When Sc2In3GaN6 in Cm (+1.2% biaxial strain in the (001) plane) is calculated with PBEsol, the calculated energy band gap is 0.99 eV.